Simulation summary

Ga₄PdPaSb in No. 123 | DFT-r2SCAN | theoretical density 8.95 g/cm3 | E_compound − E_competing phases 64 meV per atom | energy of cohesion 3.91 eV/atom | density of states at the Fermi energy 0.62 per eV per atom
SrB₂Se₄ in No. 14 | DFT-r2SCAN | magnetic moment 0.0 μ_B/atom
Ni₂TiSi₂ in No. 139 | DFT-r2SCAN | formation enthalpy -0.6 eV/atom
FeTiTe in F-43m | r²SCAN+rVV10 | calculated band gap Eg 1.3 eV
AlPt₉Co₄Fe₂ in No. 123 | DFT-r2SCAN | V/N 14 Å³/atom
Ti₃MgCN₃ in No. 221 | DFT-r2SCAN | rigidity modulus 210 GPa | modulus of elasticity 498 GPa
NaGeSiN₃ in No. 9 | DD-RSH-CAM | calculated Eg (DD-RSH-CAM) 5.84 eV
Zr₂Si₂AsS in No. 129 | DFT-r2SCAN | V/N 18 Å³/atom
MoTiC₂ in No. 194 | DFT-r2SCAN | rigidity modulus 220 GPa | modulus of elasticity 535 GPa
PbAl₃CdAs₅(-111) slab in No. 1 | DFT-r2SCAN | surface formation energy 0.8 J/m2
Ti₄C₂O in No. 12 | DFT-r2SCAN | theoretical density 4.85 g/cm3 | E_compound − E_competing phases 87 meV per atom | energy of cohesion 6.66 eV/atom | density of states at the Fermi energy 0.41 per eV per atom
Cu₃Ga₃Al₂N₂H₆Se₉ in No. 5 | rev-vdW-DF2 | magnetic moment 0.0 μ_B/atom
BaIn2O4 in P21/c, (102) surface | DFT-r2SCAN | surface formation energy 1.0 J/m2
In₃MgAs₃Te(11-20) slab in No. 160 | r²SCAN+rVV10 | surface formation energy 0.6 J/m2
SrCe2O4 in R-3m, start: HSE06 | DFT (HSE06) | HSE06 generalized Kohn–Sham gap underlying the G₀W₀ calculation 2.54 eV
RhPt₂PdSe₄I₂F₂ in No. 1 | rev-vdW-DF2 | formation enthalpy -0.5 eV/atom
Sr2CuTeF3 in P4/nmm | DFT-r2SCAN | V/N 19 Å³/atom
ZrHf₅N₅(010) slab in No. 12 | DFT-r2SCAN | surface formation energy 1.7 J/m2
Ga₅MgO₈ in No. 216 | DFT-r2SCAN | V/N 11 Å³/atom
cesium silver indium chloride double perovskite in No. 225 | DFT-HSE06 | calculated smallest direct band-gap energy Eg,dir 2.37 eV | bandgap calculated with spin–orbit coupling (SOC) 2.35 eV
NiAs-type cobalt monoantimonide in No. 194 | DFT-r2SCAN | rigidity modulus 76 GPa | modulus of elasticity 185 GPa
Al3NbN4 in P63/mmc | DFT-r2SCAN | formation enthalpy -1.4 eV/atom
ZnAlON in P21/c, Be on Al's site | derived from HSE06, and from the study of a defect (r²SCAN, against HSE06's band edges, with one trapped carrier's self-interaction removed) | depth of the dopant acceptor level from the nearest band edge 1.60 eV
Ga₂Be₁₁Pd₁₃ in No. 123 | DFT-r2SCAN | rigidity modulus 48 GPa | modulus of elasticity 133 GPa